CCSD(T)//ωB97X-D3(BJ) run on gas-phase abstraction pathway from SiH3N(CH3)2 + H to SiH3N(CH2)(CH3) + H2 (remark: the same calculation in ωB97M-V missed its lab check on activation energies) finished: activation enthalpy at 298 K relative to the separated reactants on the doublet surface = 17.3 kJ/mol
r²SCAN-D4//PBE0-D3(BJ) run on gas-phase reaction SeCl2 + H2O → SeCl(OH) + HCl (remark: not checked against measurements; the barrier from the reactants' complex may be much higher) finished: HTS − ΣH(separated reactants) at 298 K, one step = 61.8 kJ/mol
ωB97M(2)//PBE0-D3(BJ) run on the gas-phase reaction TiBr4 + HF → TiFBr3 + HBr (remark: not checked against measurements; the barrier from the reactants' complex may be much higher) finished: HTS − ΣH(separated reactants) at 298 K, one step = 44.2 kJ/mol
ωB97M(2)//PBE0-D3(BJ) run on gas-phase reaction Cu(hfac)2 + H2 → CuH(hfac) + Hhfac, hfac: hexafluoroacetylacetonato (remark: not checked against measurements; the saddle lies below the separated products; oxidative addition wasn't searched) finished: HTS − ΣH(separated reactants) at 298 K, one step = 131.7 kJ/mol